* monoclinic hafnium(IV) oxide (P2$_{1}$/c), molybdenum at the hafnium position, charge 0, spin 1, about C1 symmetry, nucleus: Hf with 7 O at 2.04 to 2.25 Å, 3.41 Å from the atom with the most spin: DD-PBE0 on HSE06 geometries (remark: hardly checked against measurements for such a metal; the isotropic part lacks core polarization) A$_{iso}$(¹⁷⁷Hf) 7.88 MHz, ¹⁷⁷Hf anisotropic hyperfine parameter b (A∥ = a + 2b) 0.33 MHz
* hafnium zirconate (Pc), lanthanum at the zirconium position, polar orthorhombic phase, Hf and Zr in alternate (001) planes, charge +1, spin 1, about C1 symmetry, nucleus: Hf with 7 O at 2.02 to 2.27 Å, 7.73 Å from the atom with the most spin: r²SCAN on HSE06 geometries (remark: a lower, rearranged state exists; the defect's images may have set the spin's place; the isotropic part lacks core polarization) A$_{iso}$(¹⁷⁷Hf) 6.42 MHz, ¹⁷⁷Hf anisotropic hyperfine parameter b (A∥ = a + 2b) 2.50 MHz